{"formula": "Si on C's site near the interface of SiO2 on 4H-SiC(1-100)", "case": "0.2 Å into the amorphous SiO2 from interface 2, at a site bonded to 1 O + 3 Si", "xc": "HISS", "remark": "one site in one model; one charge is only metastable; the same calculation in HSE06 missed its lab check", "transition level above valence band of 4H-SiC (0/-1) [eV]": 4.07, "transition level above valence band of 4H-SiC (-1/-2) [eV]": 4.52}